{"compound": "triclinic KHg₂MnBr₈", "space_group": "#2", "method": "r2SCAN+U+rVV10", "unsigned on-site spin magnetic moment (Mn, w/ SOC) [Bohr magnetons]": 3.99, "total spin moment (SOC included) [μB per formula unit]": 4.01}
{"compound": "triclinic TlMnFeS₃", "space_group": "#2", "method": "r²SCAN", "unsigned on-site spin magnetic moment (Mn, w/ SOC) [Bohr magnetons]": 3.90, "unsigned on-site spin magnetic moment (Fe, w/ SOC) [Bohr magnetons]": 3.24}
{"compound": "tetragonal Cr₂ReO₆", "space_group": "#136", "method": "r2SCAN+U", "unsigned on-site spin magnetic moment (Cr, w/ SOC) [Bohr magnetons]": 2.43, "unsigned on-site spin magnetic moment (Re, w/ SOC) [Bohr magnetons]": 0.56, "total spin moment (SOC included) [μB per formula unit]": 6.97}
{"compound": "rhombohedral Li₂WCl₆", "space_group": "#148", "method": "r2SCAN+U+rVV10", "unsigned on-site spin magnetic moment (W, w/ SOC) [Bohr magnetons]": 1.23}
{"compound": "PdCrPaO6", "space_group": "P-31c", "method": "r²SCAN", "unsigned on-site spin magnetic moment (Cr, w/ SOC) [Bohr magnetons]": 2.30}
{"compound": "monoclinic FeThBr₆", "space_group": "#15", "method": "r2SCAN+U+rVV10", "unsigned on-site spin magnetic moment (Fe, w/ SOC) [Bohr magnetons]": 3.65}
{"compound": "monoclinic Ac₃RuO₈", "space_group": "#12", "method": "r²SCAN", "unsigned on-site spin magnetic moment (Ru, w/ SOC) [Bohr magnetons]": 0.47}
{"compound": "RbAuPuTe3", "space_group": "Cmcm", "method": "r2SCAN+rVV10", "unsigned on-site spin magnetic moment (Pu, w/ SOC) [Bohr magnetons]": 4.36}
{"compound": "Fr2CuAmCl6", "space_group": "Fm-3m", "method": "r2SCAN+rVV10", "unsigned on-site spin magnetic moment (Cu, w/ SOC) [Bohr magnetons]": 0.18, "unsigned on-site spin magnetic moment (Am, w/ SOC) [Bohr magnetons]": 5.74, "total spin moment (SOC included) [μB per formula unit]": 5.84}
{"compound": "Ba2AgPuO6", "space_group": "I4/m", "method": "r²SCAN", "unsigned on-site spin magnetic moment (Pu, w/ SOC) [Bohr magnetons]": 1.13}
{"compound": "tetragonal CaNiIrSi₂", "space_group": "#119", "method": "r²SCAN", "unsigned on-site spin magnetic moment (Ni, w/ SOC) [Bohr magnetons]": 0.28}
{"compound": "Na2PaBr6", "space_group": "P-31c", "method": "r2SCAN+rVV10", "unsigned on-site spin magnetic moment (Pa, w/ SOC) [Bohr magnetons]": 0.90, "total spin moment (SOC included) [μB per formula unit]": 0.94}
{"compound": "Na3UV2S6", "space_group": "C2/m", "method": "r²SCAN", "unsigned on-site spin magnetic moment (U, w/ SOC) [Bohr magnetons]": 1.62, "unsigned on-site spin magnetic moment (V, w/ SOC) [Bohr magnetons]": 2.23, "total spin moment (SOC included) [μB per formula unit]": 6.91}
{"compound": "orthorhombic CoAuSnSe₃", "space_group": "#63", "method": "r²SCAN", "unsigned on-site spin magnetic moment (Co, w/ SOC) [Bohr magnetons]": 0.82}
{"compound": "cubic NpGa₃", "space_group": "#221", "method": "r²SCAN", "unsigned on-site spin magnetic moment (Np, w/ SOC) [Bohr magnetons]": 3.30}
{"compound": "NiPd2Pt", "space_group": "C2/m", "method": "r²SCAN", "unsigned on-site spin magnetic moment (Ni, w/ SOC) [Bohr magnetons]": 1.13, "unsigned on-site spin magnetic moment (Pd, w/ SOC) [Bohr magnetons]": 0.31, "unsigned on-site spin magnetic moment (Pt, w/ SOC) [Bohr magnetons]": 0.31, "total spin moment (SOC included) [μB per formula unit]": 1.93}
{"compound": "tetragonal Fe₂Pt", "space_group": "#141", "method": "r²SCAN", "unsigned on-site spin magnetic moment (Fe, w/ SOC) [Bohr magnetons]": 3.11, "unsigned on-site spin magnetic moment (Pt, w/ SOC) [Bohr magnetons]": 0.38, "total spin moment (SOC included) [μB per formula unit]": 6.34}
{"compound": "tetragonal Ce₄WO₁₀", "space_group": "#87", "method": "r2SCAN+U", "unsigned on-site spin magnetic moment (W, w/ SOC) [Bohr magnetons]": 1.12, "total spin moment (SOC included) [μB per formula unit]": 1.97}
{"compound": "ZnNi2TeO6", "space_group": "Pnnm", "method": "r2SCAN+U", "unsigned on-site spin magnetic moment (Ni, w/ SOC) [Bohr magnetons]": 1.69}
{"compound": "LiAc2TcO6", "space_group": "P21/c", "method": "r²SCAN", "unsigned on-site spin magnetic moment (Tc, w/ SOC) [Bohr magnetons]": 1.03}
{"compound": "tetragonal MgMnTaO₆", "space_group": "#102", "method": "r2SCAN+U", "unsigned on-site spin magnetic moment (Mn, w/ SOC) [Bohr magnetons]": 2.52, "total spin moment (SOC included) [μB per formula unit]": 2.00}
{"compound": "monoclinic Li₂ScPaSe₄", "space_group": "#10", "method": "r²SCAN", "unsigned on-site spin magnetic moment (Sc, w/ SOC) [Bohr magnetons]": 0.23, "unsigned on-site spin magnetic moment (Pa, w/ SOC) [Bohr magnetons]": 1.02}
{"compound": "triclinic KNaAmF₆", "space_group": "#2", "method": "r²SCAN", "unsigned on-site spin magnetic moment (Am, w/ SOC) [Bohr magnetons]": 4.34, "total spin moment (SOC included) [μB per formula unit]": 4.81}
{"compound": "Ag3OsCl8", "space_group": "C222", "method": "r2SCAN+rVV10", "unsigned on-site spin magnetic moment (Os, w/ SOC) [Bohr magnetons]": 1.15}
{"compound": "W2Mo6Cr", "space_group": "P-3m1", "method": "r²SCAN", "unsigned on-site spin magnetic moment (Cr, w/ SOC) [Bohr magnetons]": 1.29}
{"compound": "orthorhombic Li₂PuO₄", "space_group": "#62", "method": "r2SCAN+U", "unsigned on-site spin magnetic moment (Pu, w/ SOC) [Bohr magnetons]": 1.73, "total spin moment (SOC included) [μB per formula unit]": 1.89}
{"compound": "monoclinic SrFePoO₆", "space_group": "#5", "method": "r2SCAN+U", "unsigned on-site spin magnetic moment (Fe, w/ SOC) [Bohr magnetons]": 3.34, "total spin moment (SOC included) [μB per formula unit]": 4.00}
{"compound": "monoclinic Fe₉Ir₃B₄", "space_group": "#6", "method": "r²SCAN", "unsigned on-site spin magnetic moment (Ir, w/ SOC) [Bohr magnetons]": 0.42, "unsigned on-site spin magnetic moment (B, w/ SOC) [Bohr magnetons]": 0.16, "total spin moment (SOC included) [μB per formula unit]": 24.16}
{"compound": "tetragonal Na₅CoO₂Te", "space_group": "#123", "method": "r²SCAN", "unsigned on-site spin magnetic moment (Co, w/ SOC) [Bohr magnetons]": 1.68, "unsigned on-site spin magnetic moment (O, w/ SOC) [Bohr magnetons]": 0.15}
{"compound": "monoclinic Li₃Ca₂USe₆", "space_group": "#12", "method": "r²SCAN", "unsigned on-site spin magnetic moment (U, w/ SOC) [Bohr magnetons]": 1.22}
{"compound": "trigonal SrFePtO₆", "space_group": "#149", "method": "r²SCAN", "unsigned on-site spin magnetic moment (Fe, w/ SOC) [Bohr magnetons]": 2.14, "unsigned on-site spin magnetic moment (Pt, w/ SOC) [Bohr magnetons]": 0.18}
{"compound": "Cs2NiPuO6", "space_group": "P-3m1", "method": "r2SCAN+U", "unsigned on-site spin magnetic moment (Ni, w/ SOC) [Bohr magnetons]": 1.60, "unsigned on-site spin magnetic moment (Pu, w/ SOC) [Bohr magnetons]": 1.28}